Calculated properties

PBE0-D3(BJ)//ωB97X-D3(BJ) run on gaseous WO3, name: tungsten trioxide finished: adiabatic electron affinity (AEA) = 3.45 eV
PBE0-D3(BJ)//ωB97X-D3(BJ) run on gaseous AuBr3, name: gold tribromide finished: adiabatic electron affinity (AEA) = 4.34 eV
ωB97M-V//ωB97X-D3(BJ) run on gaseous P(iPr)2, name: diisopropylphosphorus (remark: not checked against measurements) finished: adiabatic electron affinity (AEA) = 0.93 eV
B2GP-PLYP-D3(BJ)//ωB97X-D3(BJ) run on gaseous AuO, name: gold monoxide (remark: this method's mean absolute error is over its lab check's limit) finished: adiabatic electron affinity (AEA) = 2.57 eV
ωB97M-V//ωB97X-D3(BJ) run on gaseous TiH3, name: titanium trihydride finished: adiabatic electron affinity (AEA) = 1.21 eV
PBE0-D3(BJ)//ωB97X-D3(BJ) run on gaseous AsH(NEtMe)2, name: bis(ethylmethylamino)arsine (remark: not checked against measurements; the ion is at best metastable) finished: adiabatic electron affinity (AEA) = -0.43 eV, anion VDE = 0.99 eV
ωB97M-V//ωB97X-D3(BJ) run on gaseous Fe(CO)3(N2), name: tricarbonyl(dinitrogen)iron (remark: not checked against measurements; unsure, as CCSD(T) disagrees) finished: adiabatic electron affinity (AEA) = 1.47 eV
r2SCAN-D4//ωB97X-D3(BJ) run on gaseous Pt(CO)2(NCMe), name: (acetonitrile)dicarbonylplatinum (remark: not checked against measurements; the ion may have a lower form) finished: EA (adiabatic, anion made up of loosely associated fragments) = 1.03 eV
ωB97M-V//ωB97X-D3(BJ) run on gaseous Co(NCMe), name: (acetonitrile)cobalt (remark: not checked against measurements; a ground state's spin is unsure; spin-contaminated) finished: EA (adiabatic, anion made up of loosely associated fragments) = 0.77 eV
ωB97M-V//ωB97X-D3(BJ) run on gaseous Sc(tBu)Cl, name: (tert-butyl)chloroscandium (remark: not checked against measurements) finished: adiabatic electron affinity (rearranged anion) = 0.92 eV
r2SCAN-D4//ωB97X-D3(BJ) run on gaseous Cu(allyl), name: (allyl)copper (remark: not checked against measurements) finished: adiabatic electron affinity (AEA) = 0.79 eV, anion VDE = 0.84 eV
CCSD(T)//ωB97X-D3(BJ) run on gaseous Cr(CO)3, name: tricarbonylchromium (remark: a ground state's spin is unsure) finished: adiabatic electron affinity (AEA) = 1.33 eV
r2SCAN-D4//ωB97X-D3(BJ) run on gaseous VCp(OH), name: (cyclopentadienyl)(hydroxo)vanadium (remark: not checked against measurements; the ion is at best metastable) finished: adiabatic electron affinity (AEA) = -0.08 eV, anion VDE = 0.49 eV
B2GP-PLYP-D3(BJ)//ωB97X-D3(BJ) run on gaseous Ni(C2H4)(CO), name: carbonyl(ethylene)nickel (remark: not checked against measurements; the double hybrid and the other functionals disagree; spin-contaminated; this method's vertical and adiabatic electronic energies are in an impossible order, so at least one is poor) finished: adiabatic electron affinity (AEA) = -1.23 eV
B2GP-PLYP-D3(BJ)//ωB97X-D3(BJ) run on gaseous B(NH3), name: ammineboron (remark: not checked against measurements; the neutral has a lower form; this method's vertical and adiabatic electronic energies are in an impossible order, so at least one is poor) finished: EA (adiabatic, anion made up of loosely associated fragments) = 3.70 eV
r2SCAN-D4//ωB97X-D3(BJ) run on gaseous S(NEtMe)2, name: bis(ethylmethylamido)sulfur (remark: not checked against measurements; the ion is at best metastable) finished: EA (adiabatic, anion made up of loosely associated fragments) = -0.12 eV, vertical photodetachment energy of the anion (loosely associated fragments) = 1.92 eV